Calculated properties

We ran PBE0-D3(BJ)//ωB97X-D3(BJ) on the gas-phase ion-pair formation e⁻ + SnMe(NMe2)3 → SnMe(NMe2)2⁺ + NMe2⁻ + e⁻ (remark: not checked against measurements) and found that its thermochemical threshold energy at 0 K is 8.02 eV.
When the gas-phase dissociative ionization e⁻ + ZrCl4(OMe2) → ZrCl4⁺ + Me2O + 2 e⁻ is calculated with B2GP-PLYP-D3(BJ)//ωB97X-D3(BJ) (remark: not checked against measurements), the thermochemical threshold energy at 0 K is 12.10 eV.
When the gas-phase dissociative electron attachment e⁻ + GeH2(iPr) → GeH(iPr)⁻ + H is calculated with PBE0-D3(BJ)//ωB97X-D3(BJ) (remark: not checked against measurements), the thermochemical threshold energy at 0 K is 1.45 eV.
When the gas-phase dissociative ionization e⁻ + Mo(EtCp)(CO)(NO) → Mo(EtCp)(CO) + NO⁺ + 2 e⁻ is calculated with r2SCAN-D4//ωB97X-D3(BJ) (remark: not checked against measurements), the thermochemical threshold energy at 0 K is 13.33 eV.
When the gas-phase dissociative electron attachment e⁻ + Mo(NtBu)Cl2 → Mo(NtBu)Cl⁻ + Cl is calculated with r2SCAN-D4//ωB97X-D3(BJ) (remark: not checked against measurements), the thermochemical threshold energy at 0 K is 3.37 eV.
We ran ωB97M-V//ωB97X-D3(BJ) on the gas-phase dissociative ionization e⁻ + SiBr2I2 → SiBr2I + I⁺ + 2 e⁻ (remark: not checked against measurements) and found that its thermochemical threshold energy at 0 K is 13.20 eV.
When e + BO → B+ + O- + e (ion-pair production, gas phase) is calculated with PBE0-D3(BJ)//ωB97X-D3(BJ) (remark: not checked against measurements), the thermochemical threshold energy at 0 K is 15.60 eV.
When the dipolar dissociation (DD) channel e + HOCH2CH2OH → H⁻ + [HOCH2CH2O]⁺ + e (gas phase, rearranged cation) (parent molecule: ethylene glycol) is calculated with B2GP-PLYP-D3(BJ)//ωB97X-D3(BJ) (remark: not checked against measurements), the thermochemical threshold energy at 0 K is 10.32 eV.
We ran B2GP-PLYP-D3(BJ)//ωB97X-D3(BJ) on the gas-phase dissociative electron attachment e⁻ + Fe(allyl) → Fe⁻ + allyl (remark: not checked against measurements; a ground state's spin is unsure) and found that its thermochemical threshold energy at 0 K is 1.05 eV.
When H⁻ production by DEA to gas-phase (CF3)2CHOH with CF3CH(O)CF3 as the neutral fragment (parent molecule: hexafluoroisopropanol) is calculated with B2GP-PLYP-D3(BJ)//ωB97X-D3(BJ) (remark: not checked against measurements), the thermochemical threshold energy at 0 K is 4.09 eV.
When the reaction Nb(OH)(g) + e⁻ → Nb⁻(g) + OH(g) is calculated with B2GP-PLYP-D3(BJ)//ωB97X-D3(BJ) (remark: not checked against measurements; an atom's spin-orbit lowering may be too small), the thermochemical threshold energy at 0 K is 4.10 eV.
We ran CCSD(T)//ωB97X-D3(BJ) on the gas-phase dissociative electron attachment e⁻ + GeMe(SiH3) → GeMe + SiH3⁻ (remark: not checked against measurements) and found that its thermochemical threshold energy at 0 K is 1.02 eV.
When the gas-phase dissociative ionization e⁻ + SiH2(NEt2) → SiH2 + NEt2⁺ (rearranged) + 2 e⁻ is calculated with PBE0-D3(BJ)//ωB97X-D3(BJ) (remark: not checked against measurements), the thermochemical threshold energy at 0 K is 8.19 eV.
When the gas-phase dissociative ionization e⁻ + RuCl3(OH) → RuCl2(OH) + Cl⁺ + 2 e⁻ is calculated with PBE0-D3(BJ)//ωB97X-D3(BJ) (remark: not checked against measurements; a ground state's spin is unsure), the thermochemical threshold energy at 0 K is 15.48 eV.
When the gas-phase dissociative electron attachment e⁻ + BMe(NMe2) → B(NMe2) + CH3⁻ is calculated with B2GP-PLYP-D3(BJ)//ωB97X-D3(BJ) (remark: not checked against measurements), the thermochemical threshold energy at 0 K is 2.96 eV.
When the gas-phase dissociative ionization e⁻ + ZnMe(NCO) → ZnMe⁺ + NCO + 2 e⁻ is calculated with PBE0-D3(BJ)//ωB97X-D3(BJ) (remark: not checked against measurements), the thermochemical threshold energy at 0 K is 11.83 eV.
We ran B2GP-PLYP-D3(BJ)//ωB97X-D3(BJ) on the gas-phase dipolar dissociation e⁻ + Ni(CO)(PF3) → Ni(PF3)⁻ + CO⁺ + e⁻ (remark: not checked against measurements) and found that its thermochemical threshold energy at 0 K is 15.10 eV.
We ran ωB97M-V//ωB97X-D3(BJ) on Br⁻ production by DEA to gas-phase CoBr2 with CoBr as the neutral fragment (remark: not checked against measurements) and found that its thermochemical threshold energy at 0 K is 0.21 eV.
When the gas-phase ion-pair formation e⁻ + SiMe2(SiH3) → SiMe2⁺ + SiH3⁻ + e⁻ is calculated with PBE0-D3(BJ)//ωB97X-D3(BJ) (remark: not checked against measurements), the thermochemical threshold energy at 0 K is 8.71 eV.
We ran B2GP-PLYP-D3(BJ)//ωB97X-D3(BJ) on ion-pair production in the gas phase (e + MoHCl → MoCl⁺ + H⁻ + e) (remark: not checked against measurements) and found that its thermochemical threshold energy at 0 K is 9.92 eV.
We ran B2GP-PLYP-D3(BJ)//ωB97X-D3(BJ) on the gas-phase dissociative ionization e⁻ + Ta(iPr)Cl4 → Ta(iPr)Cl3 + Cl⁺ + 2 e⁻ (remark: not checked against measurements) and found that its thermochemical threshold energy at 0 K is 16.83 eV.
We ran r2SCAN-D4//ωB97X-D3(BJ) on the gas-phase electron-impact dissociative ionization SiCl2Br2 + e⁻ → Cl⁺ + SiClBr2 + 2e⁻ (remark: not checked against measurements) and found that its thermochemical threshold energy at 0 K is 17.44 eV.
We ran PBE0-D3(BJ)//ωB97X-D3(BJ) on the gas-phase ion-pair formation e⁻ + CH3C≡CH → CH3CC⁺ (rearranged) + H⁻ + e⁻ (parent molecule: propyne) (remark: not checked against measurements) and found that its thermochemical threshold energy at 0 K is 13.67 eV.
When O⁻ formation from gas-phase MgO by electron attachment with loss of atomic Mg is calculated with B2GP-PLYP-D3(BJ)//ωB97X-D3(BJ) (remark: not checked against measurements), the thermochemical threshold energy at 0 K is 0.85 eV.
We ran ωB97M-V//ωB97X-D3(BJ) on the EI fragmentation HC3N + e⁻ → [CH]⁺ + NCC + 2e⁻ (gas phase) (parent molecule: cyanoacetylene) and found that its thermochemical threshold energy at 0 K is 19.81 eV.
We ran ωB97M-V//ωB97X-D3(BJ) on Cl⁻ production by DEA to gas-phase SiFClBr2 with SiFBr2 as the neutral fragment (remark: not checked against measurements) and found that its thermochemical threshold energy at 0 K is 1.16 eV.
We ran ωB97M-V//ωB97X-D3(BJ) on the gas-phase dissociative ionization e⁻ + Sn(CH2SiMe3)Cl3 → Sn(CH2SiMe3)Cl2 + Cl⁺ + 2 e⁻ (remark: not checked against measurements) and found that its thermochemical threshold energy at 0 K is 16.76 eV.
We ran ωB97M-V//ωB97X-D3(BJ) on the gas-phase DEA channel CH2FCH2 + e⁻ → CH2F⁻ + CH2 (parent molecule: 2-fluoroethyl radical) (remark: not checked against measurements) and found that its thermochemical threshold energy at 0 K is 4.09 eV.
We ran r2SCAN-D4//ωB97X-D3(BJ) on the gas-phase dissociative ionization e⁻ + AlH2(SMe) → AlH2⁺ + SMe + 2 e⁻ (remark: not checked against measurements) and found that its thermochemical threshold energy at 0 K is 11.02 eV.